DFT results

Compound, Space group, Method, Result
Ag2TeSeS2, Cc, DFT (r2SCAN), energy above hull (E_hull) 1 meV atom⁻¹; E_coh 2.83 eV atom⁻¹; density 5.50 g/cm³; ΔE_f with SOC -0.082 eV atom⁻¹
Ba3PdIn3, C2/m, DFT (r2SCAN), avg. Bader charge (Ba) 1.14 e; avg. Bader charge (Pd) -1.09 e; avg. Bader charge (In) -0.78 e
Ba3Lu2O5Se, P4/mmm, DFT (r2SCAN), density-of-states mass of conduction electrons 0.56 m₀; conduction band effective density of states N_c at 300 K 1.1e+19 cm⁻³; gap to the next-higher conduction band 0.29 eV; hole effective mass m_p* 1.3 m₀; valence-band density-of-states effective mass 3.9 m₀; N_v at 300 K 1.9e+20 cm⁻³
Tl3SrCd2F9, P-3m1, DFT (r2SCAN), Tl 6s orbital occupancy per atom 1.9; barycentre of the filled part of the Tl 6s band referenced to the valence band edge E_v -1.92 eV; Tl 6p orbital occupancy per atom 0.4; barycentre of the filled part of the Tl 6p band referenced to the valence band edge E_v -2.08 eV; Cd 4d orbital occupancy per atom 9.9; barycentre of the filled part of the Cd 4d band referenced to the valence band edge E_v -4.93 eV
YNiGa2, Cmcm, DFT (r2SCAN), worst-axis resistivity scaling figure of merit ρ_0 × λ 25.7 ×10⁻¹⁶ Ω m²
GdReH9, P6_3/mmc, DFT (r2SCAN), enthalpy of formation -0.20 eV atom⁻¹
CsSbF6, R-3m, DFT (r2SCAN), F 2p orbital occupancy per atom 5.6; barycentre of the filled part of the F 2p band referenced to the valence band edge E_v -1.26 eV
Ca3CrTa3N8, R-3m, DFT (r2SCAN), mean atomic spin moment of chromium including its induced spin density 3 μ_B
La2IrZn5, Cmcm, DFT (r2SCAN), DOS at the Fermi level 0.60 per eV per atom
Sr2Pt4InAl3, P-4m2, DFT (r2SCAN), L* 86; a* value -2; b* value 9; colour coordinate C* (CIELAB) 9
CaY5In4, P4/mmm, DFT (r2SCAN), mean Ca Bader volume 19.9 Å3; mean Y Bader volume 25.0 Å3; mean In Bader volume 35.7 Å3
C8H16Br4S2Te, P21/c, r2SCAN+rVV10, density-of-states mass of conduction electrons 8.4 m₀; conduction band effective density of states N_c at 300 K 6.1e+20 cm⁻³; gap to the next-higher conduction band 0.00 eV; hole effective mass m_p* 4.3 m₀; valence-band density-of-states effective mass 6.2 m₀; N_v at 300 K 3.9e+20 cm⁻³
Rb2NpO4, I4/mmm, DFT (r2SCAN), electron effective mass 2.20 m₀
BaMgO2, P4/nmm, DFT (r2SCAN), hole effective mass in the ab plane 1.0 m₀
beta-Fe2Mo3O12, -, hybrid DFT (HSE06), theoretical smallest valence-to-conduction band separation at the same k-point 3.91 eV
PdAlTe4, C2/m, r2SCAN+rVV10, worst-axis resistivity scaling figure of merit ρ_0 × λ 36.4 ×10⁻¹⁶ Ω m²